Crystal & System & Method & Remark & C 1s binding energy (referenced to the vacuum level of the adsorbate-free surface, calibrated to one measured line) [eV] \\
\hline
SiO₂(101) (α-cristobalite, OSiMe3: 2.4 nm⁻², OH: 2.4 nm⁻²) & surface C atom (bonded to 3 H, and to N of the adsorbate; 5.4 Å above the adsorbate-free surface's top heavy atom) beside reacted Sn(NMe2)4 (split into C4H12N2Sn (with no bond to the surface), C2H6N (on Si) and C3H9N (with CH3 from the slab, with no bond to the surface)), adsorbed at an areal density of 0.61/nm² & PBEsol ΔSCF on r2SCAN+rVV10 geometries & its lab check passed, but had no case like this; one of several forms of this termination; other products may be lower & 290.72 \\